First-principles data

the reaction HI* → H* + I* on Si-terminated IrSi(011) (axes b < a < c) precovered with 8.9 I per nm² (supercell area of 1.57 nm²) was studied in RPBE//rev-vdW-DF2 (remark: not checked against measurements; the layer rearranges into a higher form than its reference, and a lower one may exist), where its reaction energy for separately adsorbed reactants and products equals 0.61 eV.

GeH(GeH₃)₂-GeH₃ as a germanium cluster model, Ge-Ge bond oxidized by H₂O₂(aq) with HF(aq) (1 mol dm⁻³ preassociated etchant, 3 further water molecules treated explicitly, oxidation in one elementary step) was studied in ωB97M-V/C-PCM//B3LYP-D4 (remark: this method missed its lab check), where its complexation free energy at 25 °C (reactant complex minus separated reactants) equals 39.6 kJ/mol and its Gibbs energy ΔG of the post-reactive complex relative to the reactants at infinite separation (25 °C) equals -309.5 kJ/mol.

Within rev-vdW-DF2, the band of the symmetric C-H stretch of CH3 bonded to Si (3 modes per cell) at the reacting site after the step SiMe3(NMe2) → SiMe3* + NMe2* on Mo(110) with 0.5 ML O in threefold hollows, (2×1) (1.1 nm² surface cell) (remark: not checked against measurements; the product may have lower forms) is found to have an infrared intensity I⊥ (per cell, field perpendicular to the surface plane) of 6.2 km/mol.

An O atom (bonded to 2 In and 1 Ga at 1.85 to 2.16 Å) in amorphous In-Ga-Zn-O (In:Ga:Zn = 4:1:1) (pristine, quenched model 6) was studied in HSE06 on r2SCAN geometries (remark: such values missed their lab check; a learned potential made the glass), where its electric quadrupole coupling constant C_Q of the O-17 nucleus equals 5.20 MHz.

Within r2SCAN ΔSCF on r2SCAN+rVV10 geometries, a C atom (in a molecule with no bond to the surface; bonded to H, C and N; one of 2 alike) of intact adsorbed 1,3-dimethylimidazol-2-ylidene on α-cristobalite SiO₂(101) slab terminated by 2.4 Me3SiO and 2.4 OH groups per nm² of surface (coverage 0.61 × 10¹⁴ cm⁻²) (remark: not checked against measurements; one of several forms of this termination) is found to have a core-level C 1s binding-energy shift (relative to C bonded to H, C and N in gaseous IMe) of 0.09 eV, an initial-state part of the C 1s shift (relative to C bonded to H, C and N in gaseous IMe) of 0.88 eV and a final-state (screening) part of the C 1s shift (relative to C bonded to H, C and N in gaseous IMe) of -0.79 eV.

Within HSE06-D3(BJ)//r2SCAN+rVV10, the reaction F* + H* → HF(g) (recombinative desorption) at two bonded surface atoms (Ge-F and Sn-H) on otherwise H-covered Ge(110) (1.36 nm² cell) (remark: r2SCAN+rVV10 missed its lab check on barriers) is found to have a reaction barrier of 2.05 eV and a reverse activation energy from the adsorbed products of 1.12 eV.

Co interstitial at the perfect screw dislocation in Ge (germanium) (Fd3̄m) (Burgers vector 1/2⟨110⟩, line along ⟨110⟩, core structure: glide set, reconstructed with a double period, one defect per 16.1 Å of line) was studied in r²SCAN, where its Co nearest-neighbour distance at the dislocation core (q = 0) equals 2.30 angstrom, its Löwdin charge on Co at the dislocation core in charge state 0 equals 0.52 e, its Hirshfeld μ(Co), core site, charge state 0 equals 0.86 μ_B, its distance from the dislocation core center to the most stable site, q = 0 equals 1.9 angstrom and its excess Voronoi volume of its most stable site in the clean dislocation core, for charge state 0 equals 4.5 %.

Within HSE, Ca_Al-Cl_O in alpha-alumina (R3̄c) (charge +2, spin 1, about C1 symmetry, nucleus: Ca with 7 O at 2.09 to 2.84 Å and 1 Cl at 2.50 Å, part of the defect, 4.04 Å from the atom with the most spin) is found to have a calcium-43 NQCC of -3.87 MHz, a quadrupole asymmetry parameter of 0.87, a site spin magnetisation (Voronoi-cell integration) of 0.030 electrons, a spin-up minus spin-down s occupation in the atom's PAW sphere of 0.007 electrons, an integrated p spin density inside the atomic PAW sphere of 0.010 electrons and a d contribution to the site's PAW-sphere spin magnetisation of 0.020 electrons.

MoO2Cl2 adsorbed on bare Si(111), with adatoms and rest atoms (2×2) (coverage 0.65 per nm², intact) was studied in rev-vdW-DF2//r2SCAN+rVV10 (remark: the same calculation in r2SCAN+rVV10 missed its lab check; not fully relaxed; at best metastable, as a reacted form is lower in r2SCAN+rVV10), where its adsorption energy, negative when adsorption is favourable equals -2.26 eV.

A Zn atom (in C2H5Zn; bonded to C, and to Si of the surface) of the adsorbed product of the step Si-H* + ZnEt2 → Si-ZnEt* + C2H6 on Si0.5Ge0.5(100)-(2×1), with one H on each dimer atom (coverage 0.82 per nm²) was studied in r2SCAN ΔSCF on r2SCAN+rVV10 geometries (remark: not checked against measurements; one random arrangement of the alloy; the product may have lower forms), where its core-level Zn 2p3/2 binding-energy shift relative to Zn bonded to 2 C in gaseous ZnEt2 equals -1.34 eV, its initial-state part of the Zn 2p3/2 shift (relative to Zn bonded to 2 C in gaseous ZnEt2) equals 0.69 eV and its final-state (screening) part of the Zn 2p3/2 shift (relative to Zn bonded to 2 C in gaseous ZnEt2) equals -2.03 eV.

CHOH adsorbed on Ir(111) precovered with 1.2 (EtCp) per nm² (1.61 nm² cell) was studied in rev-vdW-DF2 (remark: this method missed its lab check on clean surfaces; the clean surface's cell may differ in width), where its change in adsorption energy relative to the clean surface (positive = weaker binding) equals 0.12 eV.

an Sn atom dissolved interstitially in amorphous Ta₃N₅ (q = +4, mean over supercells) was studied in r2SCAN+rVV10 on r2SCAN geometries (remark: not checked against measurements; a learned potential made the glass), where its barrier to diffuse 10 Å from its lowest-energy site equals 5.32 eV.

Within r2SCAN-D4/SMD//B3LYP-D4 with no outer waters and a literature proton hydration energy, the deprotonation of [WO₂(H₃SiO₄)₂(H₂O)₂] in water to give [WO₂(H₃SiO₄)₂(OH)]⁻, H₂O and H⁺ (ligand, in any protonation state: silicate) (remark: the same calculation in ωB97M-V/SMD missed its lab check; the method's mean absolute error on like measurements is 4.0 log units) is found to have an acid ionization constant (pK_a) at 25 °C of 2.4.

Within PBE0-D3(BJ)/SMD//B3LYP-D4, acid hydrolysis of the Si–O bond in Si(OH)₃-OGa(OH)₂(H₂O) (gallium silicate cluster model) with H₃O⁺ in aqueous solution (1 M etchant, 3 more waters treated explicitly, associative channel) (remark: this method missed its lab check; includes the metal's uptake of water; the metal may hold too few waters; forms with a further bridge, which can be much lower, were left out) is found to have a free energy of intermediate 2 (an adduct) with respect to the isolated reactants at 25 °C of 34.1 kJ/mol.

An O atom (bonded to 3 Ga; 3.46 Å from the defect) at interstitial H (charge -1; as a hydroxyl; nearest metals Ga at 2.3 Å, Ga at 2.8 Å, Ga at 2.8 Å, Ga at 2.8 Å and Ga at 3.2 Å) in a-InGaO (In:Ga = 1:5) was studied in HSE06 on r2SCAN geometries (remark: such values missed their lab check; a learned potential made the glass; the structure isn't a minimum in HSE06; metals trap two of the electrons, and in HSE06 such forms are almost never as stable as charge +1), where its electric quadrupole coupling constant C_Q of the O-17 nucleus equals 5.04 MHz.

Pca2₁ ZrO₂ with 6.25% Lu on cation sites, compensated by vacancies on 1.56% of O sites ((111) film, equibiaxial strain -2%, one SQS realization (Zr₃₀Lu₂O₆₃), lowest unconstrained path found for polarization switching in 32 f.u.) was studied in DFT-LDA (remark: not checked against measurements; its saddle is one of uniform reversal), where its activation barrier for ferroelectric switching equals 15.1 meV per formula unit.